Task: estimate the r2SCAN+rVV10 result for Ba₂ZnGa (R3m).
Answer: zinc electric field gradient (Vzz) 7.86 ×10²¹ V/m², EFG asymmetry parameter η at the Zn site 0.00, magnitude of the Zn quadrupole coupling constant 23.2 MHz, highest-frequency Zn NQR line 6.95 MHz, gallium electric field gradient (Vzz) -0.29 ×10²¹ V/m² and EFG asymmetry parameter η at the Ga site 0.00